Simulation summary

1. Al5InAsSb5 (P3m1, #156), lead incorporated on the aluminum sublattice (site 1 of 5), 1/20 substitution: AM05 (remark: doubtful) net spin magnetization integrated over the cell 0.493 μB, largest local spin magnetic moment μ_spin 0.074 μB
2. WCo2Ni (I-4m2), (100) surface, 7.1 Å film: SevenNet-0 (machine-learned potential) surface energy γ 2.75 J m⁻²
3. W3NbS6Se2 (Imm2, #44), molybdenum incorporated on the tungsten sublattice (next to 6 S), 1/6 substitution: TPSS electronic density of states near the Fermi level (within about 0.4 eV) 0.277 states/eV per atom
4. AuCuO2 (P63/mmc, #194), sulfur incorporated on the oxygen sublattice, 1/16 substitution: DFT (PBEsol) electronic density of states near the Fermi level (within about 0.4 eV) 0.721 states/eV per atom, spin polarization near E_F 2.34 %, net spin magnetization integrated over the cell 5.122 μB, largest local spin magnetic moment μ_spin 0.538 μB
5. Pd2B (010) (Pnnm, #58), 10.2 Å thick film: optB88-vdW (remark: doubtful: it includes the strain energy of another functional's geometry) surface energy γ 1.83 J m⁻²
6. SnRhZrLi (F-43m, #216), neutral rhodium vacancy defect, supercell size: 32 atoms: hybrid DFT (HSE06) theoretical widest band gap in the vicinity of the Fermi level 0.900 eV, theoretical energy gap between occupied and unoccupied states 0.000 eV, net spin magnetization integrated over the cell 1 μB, largest local spin magnetic moment μ_spin 0.068 μB
7. AgPt2 (P3, #143), neutral silver vacancy defect (next to 3 Ag and 9 Pt), supercell size: 36 atoms: MGGAC electronic density of states near the Fermi level (within about 0.4 eV) 0.757 states/eV per atom
8. Pd4NiCuSn2 (Pmmm): rVV10 (remark: doubtful: it includes the strain energy of another functional's geometry) ΔH_f -0.29 eV per atom
9. In2NbTa2S6 (C2, #5), phosphorus incorporated on the sulfur sublattice, 1/18 substitution: DFT (PBEsol) electronic density of states near the Fermi level (within about 0.4 eV) 0.342 states/eV per atom
10. PtSnWS6 (C2): hybrid DFT (HSE06) theoretical bandgap 0.55 eV
11. Zr2Br5Cl (Amm2, #38), niobium incorporated on the zirconium sublattice, 1/8 substitution: rVV10 electronic density of states near the Fermi level (within about 0.4 eV) 0.565 states/eV per atom
12. Zn2Ca3Ge4 (010) (C2/m, #12), 8.4 Å thick film: vdW-DF3-opt1 work function Φ 3.58 eV
13. Zn4CdS2Se3 (11-20) (R3m, #160), 4.0 Å thick film: mBEEF electron affinity χ 3.47 eV
14. rubidium calcium chloride (R3c, #161), neutral antisite calcium on the rubidium sublattice, supercell size: 40 atoms: DFT (PBEsol) (remark: doubtful: the moment doesn't fit the electron count, so bands are partly filled on this k-mesh) net spin magnetization integrated over the cell 0.750 μB, largest local spin magnetic moment μ_spin 0.137 μB
15. In2Y2SeS5 (Cm, #8): r2SCAN+D3(BJ) electron band mass 0.22 m_e
16. Nb3Ta8 (100) (C2/m, #12), 7.7 Å thick film: hybrid DFT (HSE06) (remark: doubtful: it includes the strain energy of another functional's geometry) surface energy γ 2.87 J m⁻²